2×1-reconstructed Ge(100) with each dimer atom terminated by one H, reaction Ge-H* + TiCl4 → Ge-Cl* + TiHCl3 (ligand's swap with surface hydrogen), periodic surface cell, 1.28 nm²; rev-vdW-DF2//r²SCAN+rVV10 (remark: not checked against measurements); pre-reaction adsorption energy, negative when bound: -0.35 eV; ΔE_rxn from the separated reactants to the separated products: 1.09 eV; ΔE_rxn from the separated reactants to the adsorbed products, prior to desorption: 0.61 eV; energy of desorption of the gaseous product: 0.48 eV
α-cristobalite SiO2(101) surface with 4.9 single silanol groups/nm², reaction O-AlBr2* + H2O → O-AlBr(OH)* + HBr (co-reactant's ligand exchange; following O-H* + AlBr3 → O-AlBr2* + HBr; the grafted Al is bonded to one O and one OH of the surface), slab area 1.63 nm² per cell; r²SCAN+rVV10 (remark: not checked against measurements; includes a rearrangement of the surface); reactant Ead (negative for exothermic adsorption): -1.10 eV
slab of Si(110) whose top-layer atoms are each capped with one H, etch step (*Si)(*SiH)2SiI + HI(g) → (*SiH)2SiI2 + *SiH (HI breaking the Si-Si back bond), supercell cross-section 1.25 nm²; HSE06-D3(BJ)//r²SCAN+rVV10 (remark: not checked against measurements); initial-state adsorption energy Ead (negative for binding): -0.27 eV; energy change on forming the product from the separated reactants: -0.34 eV
hydroxylated α-Al2O3(0001) slab carrying 15.3 bridging OH groups per square nanometre, reaction O-H* + In(NMe2)3 → O-In(NMe2)2* + HNMe2 (first ligand exchange), slab area 1.37 nm² per cell; RPBE//r²SCAN+rVV10 (remark: not checked against measurements); reactant Ead (negative for exothermic adsorption): -0.17 eV; ΔE_rxn (separated reactants → separated products): -0.46 eV; E(separated products) − E(separated reactants) at the best site found: -0.60 eV; energy of the adsorbed products relative to the separated reactants, prior to desorption: -0.24 eV; volatile by-product desorption energy: -0.23 eV